Calculated properties

## Rh cluster with 5 atoms on a free-standing MoS₂ single layer containing V_S at one in 16 top S sites, putative global minimum, unreacted with the surface
r2SCAN+rVV10 results
remark: this method missed its lab check
formation energy per atom with respect to bulk metal: 1.72 eV
average binding energy per atom of the supported cluster, free-atom reference (positive = bound): 4.07 eV

## rhodium cluster (6 atoms) on SiO₂ (α-cristobalite, (101) surface, 4.9 Si-CH₃ per nm²), putative global minimum, unreacted with the surface
PBEsol results
remark: the same calculation in r2SCAN+rVV10 missed its lab check; rests on an intact structure that is metastable against reacting with the surface
formation energy per atom with respect to bulk metal: 2.78 eV
average binding energy per atom of the supported cluster, free-atom reference (positive = bound): 3.89 eV
energy cost of dividing into two surface-bound clusters with 4 and 2 atoms: 3.26 eV
energy cost of dividing into two surface-bound clusters with 3 and 3 atoms: 4.92 eV

## 3-atom Co cluster on bare NiSi(010), in the setting Pnma, whose b is the shortest axis, lowest-energy configuration found, surface reaction allowed
r2SCAN+rVV10 results
remark: this method missed its lab check; may include a change of the surface itself; it reacts with the surface, and a lower structure may well be missing; the thin slab distorts; the surface is metastable, as it has a lower form; the reference is hcp Co, though this method puts fcc lower
formation energy per atom with respect to bulk metal: -0.19 eV

## Pd_5 on TiN(111) with the next N plane completely substituted by NH groups, putative global minimum, unreacted with the surface
r2SCAN+rVV10 results
remark: this method missed its lab check; this method wrongly makes the bulk metal magnetic; an idealized termination
formation energy per atom with respect to bulk metal: 1.91 eV

## Pd_4 cluster on the clean m-HfO₂(1̄11) surface, putative global minimum, unreacted with the surface
r2SCAN+rVV10 results
remark: this method missed its lab check; this method wrongly makes the bulk metal magnetic
formation energy per atom with respect to bulk metal: 1.43 eV

## 3-atom Mo nanocluster on the hydroxylated α-Al₂O₃(0001) surface carrying 15.3 bridging OH per nm², putative global minimum, unreacted with the surface
rev-vdW-DF2 results
remark: the same calculation in r2SCAN+rVV10 missed its lab check
formation energy per atom with respect to bulk metal: 3.71 eV
average binding energy per atom of the supported cluster, free-atom reference (positive = bound): 3.05 eV

## a 2-atom Cu cluster on Si(100)-(2×1), with one F on each dimer atom, lowest form found, including any reaction with the surface
r2SCAN+rVV10 results
remark: this method missed its lab check; an atom lies within the surface; it reacts with the surface, and a lower structure may well be missing
formation energy per atom with respect to bulk metal: 1.41 eV
average binding energy per atom of the supported cluster, free-atom reference (positive = bound): 2.73 eV

## 1T-PtSe₂-monolayer-supported Co3 cluster, putative global minimum, unreacted with the surface
r2SCAN+rVV10 results
remark: this method missed its lab check; rests on an intact structure that is metastable against reacting with the surface; the reference is hcp Co, though this method puts fcc lower
formation energy per atom with respect to bulk metal: 2.16 eV

## Ru_3 on clean IrO₂(110), putative global minimum, unreacted with the surface
PBEsol results
remark: the same calculation in r2SCAN+rVV10 missed its lab check; the thin slab distorts
formation energy per atom with respect to bulk metal: 1.98 eV
average binding energy per atom of the supported cluster, free-atom reference (positive = bound): 5.79 eV

## Co_4 cluster on monolayer WS₂, putative global minimum, unreacted with the surface
r2SCAN+rVV10 results
remark: this method missed its lab check; the reference is hcp Co, though this method puts fcc lower
formation energy per atom with respect to bulk metal: 2.13 eV

## cluster of 4 Pd atoms on the clean β-Mo₂N(001) surface, putative global minimum, unreacted with the surface
RPBE results
remark: the same calculation in r2SCAN+rVV10 missed its lab check; this method wrongly makes the bulk metal magnetic
formation energy per atom with respect to bulk metal: -0.11 eV

## Mo_2 cluster on monolayer MoTe₂, putative global minimum, unreacted with the surface
PBEsol results
remark: the same calculation in r2SCAN+rVV10 missed its lab check; rests on an intact structure that is metastable against reacting with the surface
formation energy per atom with respect to bulk metal: 4.08 eV
average binding energy per atom of the supported cluster, free-atom reference (positive = bound): 3.04 eV

## 5-atom Cu cluster adsorbed on H-passivated Ge(100)-2×1, one H bonded to every dimer atom, putative global minimum, unreacted with the surface
PBEsol results
remark: the same calculation in r2SCAN+rVV10 missed its lab check; rests on an intact structure that is metastable against reacting with the surface
formation energy per atom with respect to bulk metal: 1.19 eV
average binding energy per atom of the supported cluster, free-atom reference (positive = bound): 2.89 eV
energy cost of dividing into two surface-bound clusters with 3 and 2 atoms: 1.30 eV

## supported Mo_2 cluster on a (2×1)-reconstructed Si₀.₅Ge₀.₅(100) slab with fully H-capped dimers (one H on each of the two atoms), lowest-energy configuration found, surface reaction allowed
PBEsol results
remark: the same calculation in r2SCAN+rVV10 missed its lab check; it reacts with the surface, and a lower structure may well be missing
formation energy per atom with respect to bulk metal: 2.29 eV
average binding energy per atom of the supported cluster, free-atom reference (positive = bound): 4.83 eV

## Co3/Cu(100), putative global minimum, unreacted with the surface
r2SCAN+rVV10 results
remark: this method missed its lab check; the reference is hcp Co, though this method puts fcc lower
formation energy per atom with respect to bulk metal: 1.15 eV

## 5-atom Rh cluster on the β-Si₃N₄(101̄0) surface with NH₂ and NH groups at 4.5 and 4.5 per nm², respectively, putative global minimum, unreacted with the surface
rev-vdW-DF2 results
remark: the same calculation in r2SCAN+rVV10 missed its lab check; may include a change of the surface itself; an atom lies within the surface
formation energy per atom with respect to bulk metal: 2.25 eV
average binding energy per atom of the supported cluster, free-atom reference (positive = bound): 3.86 eV
energy cost of dividing into two surface-bound clusters with 3 and 2 atoms: 3.62 eV

## clean W-terminated WC(0001) surface with an adsorbed Co_5 cluster, putative global minimum, unreacted with the surface
r2SCAN+rVV10 results
remark: this method missed its lab check; the reference is hcp Co, though this method puts fcc lower
formation energy per atom with respect to bulk metal: 0.29 eV

## Co_2 on clean InP(110), lowest-energy configuration found, surface reaction allowed
r2SCAN+rVV10 results
remark: this method missed its lab check; an atom lies within the surface; it reacts with the surface, and a lower structure may well be missing; the reference is hcp Co, though this method puts fcc lower
formation energy per atom with respect to bulk metal: 1.15 eV

## Ta_4 on clean AlN(101̄0), putative global minimum, unreacted with the surface
rev-vdW-DF2 results
remark: the same calculation in r2SCAN+rVV10 missed its lab check; the flat form isn't level
formation energy per atom with respect to bulk metal: 2.06 eV
average binding energy per atom of the supported cluster, free-atom reference (positive = bound): 6.19 eV